Simulation summary

Calculations on the (10-11) surface of AlHf3N2 in P63/mmc with r²SCAN yield a surface energy per unit area of 2.00 J/m².

With r²SCAN, we obtain for the GeN₂Sc₃ (202̄1) surface in P6₃/mmc a surface energy per unit area of 1.53 J/m².

With r2SCAN+U, we obtain for the (120) surface of Cu2MgSiS4 in Pmn21 a surface energy per unit area of 0.36 J/m².

With r²SCAN, we obtain for the NaCl-type BrRb (110) surface a surface energy per unit area of 0.19 J/m².

Calculations on the MnRhSb₆ (101̄) surface in C2/m with r²SCAN yield a surface energy per unit area of 0.68 J/m².

Calculations on the α-PbO2-type GeO₂ (011) surface in Pbcn with r²SCAN yield a surface energy per unit area of 1.43 J/m².

Calculations on the wurtz-kesterite Li₂Se₄SnZn (011) surface with r2SCAN+rVV10 yield a surface energy per unit area of 0.41 J/m².

With r²SCAN, we obtain for the MnMo₅ (116) surface in P4/mmm a surface energy per unit area of 2.92 J/m².